First-principles data

Formula & Symmetry & Case & Theory & Remark & Result \\
\hline
C14 Laves phase Fe₂Ti (0001) surface & - & Ti termination above Fe & r²SCAN & - & work function Φ 4.1 eV \\
BaRh2Ge2 & I4/mmm & (001) surface, ending in half a plane of Ba over Ge & r²SCAN & - & Δz of surface Ba (positive away from the slab center) -0.34 Å \\
IrCuZn2 & P4/mmm & (111) surface, ending in IrCuZn2 over IrCuZn2 & r²SCAN & - & work function Φ 4.9 eV \\
AgIn₀.₁Al₀.₉O₂ & R3̄m & configurationally random alloy & HSE06 & - & computed bandgap energy 2.7 eV \\
CaBaGeS₄ (101̄) surface & P2₁/m & Ca termination above 3 S, from the bulk band edges & HSE06 & - & ionization potential (IP) 5.2 eV \\
beta-thallium tellurite & - & F_O center, 4e (0.11, 0.7, 0.34), under optimal growth conditions for forming this defect & r²SCAN+rVV10 with HSE06 band edges & - & ΔE_f(q = +1) with the Fermi energy at the VBM -1.27 eV; ΔE_f(q = -1) with the Fermi energy at the VBM 3.18 eV \\
Gd3ScO6 & R-3 & (11-20) surface, ending in half a plane of Gd over O, from the bulk band edges & r²SCAN & - & ionization potential (IP) 3.6 eV \\
Ag₂VO₈P₂ (011) surface & P2₁/c & half a plane of O termination above half a plane of O and Ag₂O & r²SCAN+U & - & Δz of surface O (positive away from the slab center) -0.16 Å \\
kyanite (Al₂SiO₅) & P1̄ & N_O center, Wyckoff 2i, at 0.26 0.5 0.72 in direct coordinates & HSE06 & - & charge-state transition level (3+/2+) referenced to the VBM 0.40 eV; charge-state transition level (3+/2+) under the CBM 7.32 eV; charge-state transition level (0/−) referenced to the VBM 3.16 eV; charge-state transition level (0/−) under the CBM 4.56 eV \\
schafarzikite-type zinc antimonite & - & Li_Zn center, under the most favorable growth conditions for the defect & r²SCAN with HSE06 band edges & further charges may be stable & defect formation enthalpy with the Fermi energy at midgap 0.68 eV \\
Sb₂P₄O₁₃ & C2/c & - & r²SCAN+rVV10 & - & average volume per atom 14 Å³ per atom \\
CaAg2O4 & I41/a & Li on Ca's site & r²SCAN with HSE06 band edges & further charges may be stable & PL FWHM (300 K, electron capture, initial charge 0) 0.27 eV \\
SnS₂O₆F₂ & P2₁/c & - & HSE06 & - & computed bandgap in the monolayer limit 5.96 eV \\
BaSnF₆ (barium hexafluorostannate) & R3̄ & (112̄0) surface, F termination above F, F and BaSn & r²SCAN & - & offset of occupied surface levels above the VB edge 0.27 eV; isotropic surface stress f (tensile positive) 0.5 N/m \\
tetragonal iron disilicide & - & dilute B_Si center & r²SCAN & - & solution energy at the solubility limit 1.06 eV; volume change ΔV -6.6 Å³ per solute atom \\
antiperovskite BiCa₃N (210) surface & - & half a plane of CaBi termination above Ca₂N & r²SCAN & - & energy of the lowest unoccupied surface state below the CBM 0.15 eV; isotropic surface stress f (tensile positive) 0.1 N/m \\
U3Fe4Ge4 & Immm & (100) surface, ending in U3Fe4Ge4 over U3Fe4Ge4 & r²SCAN & - & γ_surf 1.6 J/m2 \\
Nb₃HfO₆ (112̄0) surface & R3̄ & O termination above O (out of NbO₂), NbO (out of NbO₂) and NbO, from the bulk band edges & r²SCAN & - & EA 3.9 eV \\
NdSF (100) surface & P4/nmm & NdSF termination above NdSF, from the bulk band edges & HSE06 & 4f levels left out & EA 3.9 eV \\
wurtzite ZnO & P63mc & N on O's site next to Sn on Zn's site & PBE0 & - & E_b for (N_O–Sn_Zn)⁺ formed from N_O⁻ + Sn_Zn²⁺ (energy cost of separating the pair) 1.94 eV \\
Hf₂CuLaN₄ & Cmcm & Zr_La center, μ_i fixed by the host's decomposition phases & r²SCAN with HSE06 band edges & further charges may be stable & defect formation enthalpy with the Fermi energy at midgap 1.58 eV \\
CdTe (cadmium telluride) & - & Na_Cd-V_Te pair & r²SCAN & - & metastable charge-state transition level (0/−) referenced to the VBM 0.50 eV \\
Ni₇Ca₂ (011̄2) surface & R3̄m & CaNi₂ termination above 2 Ni and, on the other side, Ni termination above 2 Ni & r²SCAN & - & average surface energy 1.62 J/m2; tensile surface stress averaged over both faces and all in-plane directions 1.7 N/m \\
CrP₄ (chromium tetraphosphide) & C2/c & - & r²SCAN & - & formation energy from the elements -0.3 eV/atom \\